With vdW-DF-cx, we obtain for MgGeSe2 (P4/mmm) a formation energy per atom of -0.83 eV atom⁻¹.
Calculations on SrCu3O4 (Pm-3n) (on the lattice of CaCu3O4) with BEEF-vdW yield a DOS within ~0.4 eV of E_F of 0.403 states/eV per atom.
Calculations on orthorhombic Ru₃Ir₂PdNi₆ (Pmm2) with PET-OMat-S (machine-learned potential) yield a compression modulus of 229 GPa.
Calculations on Ti4W5 (I4/mmm) (+2.4% uniaxial strain along [100]) with EAM (force field) yield a volume of 16.7 Å³/atom.
With r2SCAN meta-GGA, we obtain for tetragonal tungsten bronze K₀.₆Li₀.₄NbO₃ (P4/mbm) a volume of 12.8 Å³/atom.
With DFT (PBEsol), we obtain for rhombohedral NbVRu₃Si₂ (R3m) (under biaxial strain of +3% in the (0001) plane) a DOS within ~0.2 eV of E_F of 0.108 states/eV per atom, a strain energy of 31.73 meV per atom and a mean in-plane stress σ_∥ (positive = tensile) of 11.51 GPa.
Calculations on trigonal Mn₂Rh₃Ge (P3̄m1) with rVV10 yield a formation energy per atom of -0.30 eV atom⁻¹.
With DFT (PBEsol), we obtain for tetragonal Fe₆PtPdNi₂ (P4mm) a volume of 12.0 Å³/atom.
Calculations on LuPo (P63/mmc) with TM (remark: doubtful) yield a mean Fermi velocity ⟨v_F⟩ of 4.163 10⁵ m/s.
With SCAN+rVV10, we obtain for orthorhombic ordered YPt₅In₁.₅Ga₀.₅ (Amm2) a DOS within ~0.4 eV of E_F of 0.283 states/eV per atom.
Calculations on monoclinic Cs₂CaZn₂S₄ (C2/m) (uniaxially strained by +2% along [010]) with DSH+SOC yield a calculated E_g^dir of 4.478 eV.
Calculations on tetragonal Co₂NiSn (P4/mmm) (constrained to the Co₂NiGa lattice) with PBEsol+DMFT yield a calculated bandgap energy of 0.00 eV.
Calculations on monoclinic Na₄Y₂ScInS₈ (C2/m) (under biaxial strain of +1% in the (100) plane) with DFT (PBEsol) yield a volume of 21.5 Å³/atom.
Calculations on Mg8SeTe7 (Fmm2) (-0.75% biaxial strain in the (100) plane) with HSE06 hybrid DFT yield a lattice parameter a of 9.103 Å, a length of lattice vector b of 17.95 Å, a c-axis lattice parameter of 12.67 Å, a crystal density of 3.741 g/cm³, an average nearest-neighbour interatomic distance of 2.722 Å and a shortest Se–neighbor distance in the first coordination shell of 2.594 Å.
Calculations on Fe5Pt4Ni4 (I4/m) with PBEsol+DMFT yield a maximum long-time d-shell magnetic moment in the paramagnetic phase of 2.404 Bohr magnetons and a maximum instantaneous local moment of a d shell of 2.698 Bohr magnetons.
With HSE06 hybrid DFT, we obtain for tetragonal ordered Ba₁.₅Ca₀.₅Ag₂SeTeF₂ (I4mm) (under biaxial strain of +2.4% in the (001) plane) a calculated E_g^dir of 1.911 eV, a strain energy of 4.461 meV per atom and a mean in-plane stress σ_∥ (positive = tensile) of 1.329 GPa.
With DFT (PBEsol), we obtain for orthorhombic MgAl₂Te₄ (Ama2) a lowest ω_opt(Γ) (< 0 if imaginary) of 31.84 1/cm.
With optB88-vdW, we obtain for orthorhombic Au₇Ni₂In₂ (Immm) a DOS within ~0.4 eV of E_F of 0.488 states/eV per atom.
Calculations on triclinic C₃₀H₁₂S₄ (P1̄) with rVV10 yield a volume of 11.3 Å³/atom.
Calculations on triclinic KAuSe₂O₈ (P1̄) (constrained to the KAuS₂O₈ lattice) with DFT (PBEsol) yield an average nearest-neighbour interatomic distance of 1.786 Å and an average of the 4 shortest interatomic distances from the Se site of 1.679 Å.
Calculations on PtCoO₂ delafossite (uniaxially strained by -2% along [11̄00]) with DFT (PBEsol) yield a volume of 10.0 Å³/atom.
With vdW-DF-cx, we obtain for tetragonal Y₂AuPt₃ (P4mm) (remark: doubtful) a DOS within ~0.2 eV of E_F of 0.429 states/eV per atom.
Calculations on Hf2Fe2Ir2InGa (P-4m2) (on the lattice of Hf2Fe2Ir2AlGa) with DFT-LDA yield a DOS within ~0.4 eV of E_F of 0.367 states/eV per atom.
With LDA (VWN), we obtain for orthorhombic Ga₂CrTeO₈ (Cmmm) (under biaxial strain of +2.4% in the (001) plane) a net magnetic moment μ of 0.17 μB/atom.
Calculations on In2Ge2O7 (Fd-3m) with PBE0 yield a calculated bandgap energy of 3.87 eV. As measured, In2Ge2O7 (C2/m) has a band gap of 4.43 eV.
With r2SCAN meta-GGA, we obtain for TiCoNi2 (P4/mmm) a calculated bandgap energy of 0.00 eV.
With HISS, we obtain for tetragonal Mn₄Ni₅ (I4/mmm) (remark: not the ground state) a DOS within ~0.2 eV of E_F of 0.362 states/eV per atom, a spin polarization near the Fermi level of -41.53 % and a maximum local spin moment of 3.966 Bohr magnetons.
Calculations on Sc2OS2 (P4/nmm) with r2SCAN+D3(BJ) yield a single-crystal elastic constant C33 of 161.4 GPa, a single-crystal elastic constant C44 of 10.86 GPa and a ν_H of 0.343.
With SevenNet-l3i5 (machine-learned potential), we obtain for Ta6MoW4Fe (Imm2) (remark: without LO-TO splitting) an ω_max(Γ) of 190 1/cm.
Calculations on cubic Pt₇Al (Fm3̄m) with r2SCAN+SOC yield a volume of 15.1 Å³/atom.
Calculations on trigonal ordered Mg₀.₂₅Cd₀.₅Hg₀.₂₅Se (P3m1) with r2SCAN meta-GGA yield a calculated E_g^dir of 0.743 eV.
With r2SCAN+rVV10, we obtain for orthorhombic W₂Ru₅Al (Amm2) a DOS within ~0.2 eV of E_F of 0.744 states/eV per atom.